Computed values

- HfZr2Ag, (110) thin film, around 9 Å in thickness: HISS D(E) averaged from about 0.2 eV below to about 0.2 eV above EF 0.839 states/eV per atom
- rhombohedral CrMn3Te8 (space group R-3m), atomically thin sheet, 2-layer: HSE03 (remark: doubtful: this k-mesh is coarse for a metal) E_vac − EF 5.11 eV
- K2PbMo2O8 (space group R-3m): GAM ΔEf -1.79 eV per atom
- tetragonal BaCaPt (space group P4/nmm), (100) face, film 4.7 angstroms in thickness: HSE03 (remark: doubtful) D(E) averaged from about 0.2 eV below to about 0.2 eV above EF 0.575 states/eV per atom
- tetragonal Ir3Rh2 (space group I4/mmm), point defect Co_Rh, substitution level 1/10: DFT-HSE06 D(E) averaged from about 0.4 eV below to about 0.4 eV above EF 0.760 states/eV per atom, electron spin polarization in an energy window around EF 0.53 %, highest spin moment of any atom 2.435 μB
- Ti6In2N (space group P-3m1): DFT-PBEsol D(E) averaged from about 0.4 eV below to about 0.4 eV above EF 1.126 states/eV per atom
- tetragonal Hf4TaN4 (space group I4/m), (001) face, film 6.8 angstroms in thickness: WC (remark: doubtful: it includes the strain energy of another functional's geometry) surface energy per unit area 2.01 J/m2
- trigonal B3N2As (space group P3m1), point defect B_As^{0} (site 1 of 2), 48-atom simulation cell: GFN1-xTB (tight binding) D(E) averaged from about 0.4 eV below to about 0.4 eV above EF 0.045 states/eV per atom
- trigonal W3MoS3Se5 (space group P3m1), point defect V_Se^{0} (site 5 of 5), 36-atom simulation cell: r²SCAN+D3(BJ) average displacement of first-nearest-neighbor atoms away from the defect site -0.087 angstrom, largest displacement of a host atom 0.098 angstrom
- Mo6PtAg (space group Pm-3), neutral Pt vacancy, 32-atom cell: WC D(E) averaged from about 0.4 eV below to about 0.4 eV above EF 0.921 states/eV per atom
- Sr3MnN3 (space group Cmcm): DFT-PBEsol highest spin moment of any atom 1.341 μB
- tetragonal Fe2NiGa (space group P4/mmm), point defect Pt_Ni, doped with 25% platinum: optB86b-vdW D(E) averaged from about 0.4 eV below to about 0.4 eV above EF 0.786 states/eV per atom, electron spin polarization in an energy window around EF -45.81 %, net μ_spin per cell 19.51 μB, highest spin moment of any atom 2.357 μB
- monoclinic SnPtS3Se (space group Cm), atomically thin sheet, 3-layer: r²SCAN-L calculated energy gap 1.32 eV
- rhombohedral Hf3N (space group R-3c), (11-20) face, film 11.0 angstroms in thickness: WC (remark: doubtful: it includes the strain energy of another functional's geometry) surface energy per unit area 2.73 J/m2
- tetragonal Cr5Rh (space group P4/mmm), point defect Co_Cr (13-fold site), substitution level 1/20: PBEsol+DMFT largest long-lived d-shell local moment in the paramagnetic state 1.410 μB, largest instantaneous d-shell magnetic moment 2.514 μB
- AgGaS2 (space group Pna21), (010) surface, 11.9 Å film: PET-OMAD-S (machine-learned potential) surface energy per unit area 0.36 J/m2
- rhombohedral Zr3O (space group R-3c): DFT-r2SCAN D(E) averaged from about 0.4 eV below to about 0.4 eV above EF 0.524 states/eV per atom
- Rb2As3 (space group Fmmm), neutral Rb vacancy (10-fold site), 30-atom cell, As-rich: r²SCAN+rVV10 (remark: doubtful: it includes the strain energy of another functional's geometry) formation energy 1.06 eV
- tetragonal Sr2Ca2Bi2S (space group I4/mmm), (100) face, film 10.3 angstroms in thickness: WC (remark: doubtful: it includes the strain energy of another functional's geometry) surface energy per unit area 0.61 J/m2
- hexagonal TaRuGe (space group P-6m2): PET-OMAD-S (machine-learned potential) mean atomic volume 15.0 A^3/atom
- cesium sodium iron chloride double perovskite, (110) face, film 7.3 angstroms in thickness: DFT-HSE06 net magnetic moment μ 0.50 μB/atom
- davemaoite (calcium metasilicate) (space group Pm-3m), point defect Nb_Ca, substitution level 1/8: r²SCAN+D3(BJ) (remark: doubtful: the run may have ended in a false, metastable or unconverged electronic or spin state) energy of substitution 7.93 eV
- tetragonal SrCo2Sb2 (space group I4/mmm), (100) face, film 8.6 angstroms in thickness: DFT-r2SCAN D(E) averaged from about 0.2 eV below to about 0.2 eV above EF 0.315 states/eV per atom, electron spin polarization in an energy window around EF 17.21 %, highest spin moment of any atom 1.690 μB
- tetragonal BaPtZn3 (space group I4mm), (100) face, film 6.6 angstroms in thickness: HSEsol+SOC (remark: doubtful: it includes the strain energy of another functional's geometry) surface energy per unit area 0.80 J/m2